Crystal & Space group & System & Theory & Result \\
\hline
MgV2O6 & C2/m & at 4 GPa & vdW-DF3-opt2 & calculated smallest direct gap 2.538 eV \\
Ca$_2$AsF & No. 59 & - & optB86b-vdW & calculated smallest direct gap 1.057 eV \\
Ca$_2$NI & No. 194 & - & DFT-HSE06 & calculated smallest direct gap 3.543 eV \\
Rb2AsAgCl6 & Fm-3m & - & DFT-HSE06 & calculated smallest direct gap 3.291 eV \\
Pb3O4 & Pbam & -1.5% biaxial strain in the (100) plane & mBJ & calculated smallest direct gap 2.377 eV \\
AlPO$_4$ & No. 4 & (001)-plane biaxial strain: -2.4% & DFT-r2SCAN & calculated smallest direct gap 6.338 eV \\
YNbS4 & C2/c & - & evGW0@r2SCAN & calculated smallest direct gap 1.369 eV \\
B3 BeS & - & (110)-plane biaxial strain: +2% & DFT-HSE06 & calculated smallest direct gap 6.427 eV \\
Ba$_3$Sr$_3$P$_3$ICl$_2$ & No. 8 & (001)-plane biaxial strain: -2.4% & DFT-HSE06 & calculated smallest direct gap 2.079 eV; energy relative to the unstrained cell 7.972 meV/atom; mean in-plane stress, positive in tension -1.568 GPa \\
GaAl2As3 & P3m1 & - & SCAN0 & calculated smallest direct gap 2.747 eV \\
Sn$_3$GeO$_8$ & No. 65 & - & HISS+SOC & calculated smallest direct gap 4.422 eV \\
NaLiTeO$_4$ & No. 82 & under uniaxial strain of +2.4% in the [110] direction & DFT-HSE06 & calculated smallest direct gap 5.020 eV; energy relative to the unstrained cell 0.690 meV/atom; uniaxial stress, positive in tension 0.571 GPa \\
GeSiO$_4$ & No. 65 & [001], [100] shear strain component = +3% & LAK & calculated smallest direct gap 4.000 eV \\
tetragonal BaO$_2$ & No. 139 & - & TASK & calculated smallest direct gap 3.747 eV \\
Pb$_2$ZrHfO$_6$ & No. 160 & - & DFT-PBEsol & calculated smallest direct gap 2.988 eV \\
CdPb$_3$SeTe$_3$ & No. 160 & - & r2SCAN0 & calculated smallest direct gap 1.888 eV \\
In$_2$Sb$_2$S$_3$Se$_3$ & No. 160 & - & rVV10 & calculated smallest direct gap 0.934 eV \\
ScInSe$_2$ & No. 194 & (0001)-plane biaxial strain: -1% & evGW@r2SCAN & calculated smallest direct gap 2.549 eV \\
ZnSnF$_6$ & No. 148 & - & QSGW & calculated smallest direct gap 10.14 eV \\
Na$_2$Cu$_2$SeTe & No. 187 & - & HSEsol & calculated smallest direct gap 0.645 eV \\
Al$_4$As$_3$Sb & No. 25 & at 4.5 GPa & DFT-HSE06 & calculated smallest direct gap 1.404 eV \\
Al2B4N5Sb & R3 & - & N12 & calculated smallest direct gap 2.647 eV \\
Na$_2$CdGeTe$_2$Se$_2$ & No. 5 & - & LAK & calculated smallest direct gap 1.389 eV \\
SiGe$_3$O$_8$ & No. 81 & (001)-plane biaxial strain: -2.4% & rev-vdW-DF2 & calculated smallest direct gap 4.190 eV \\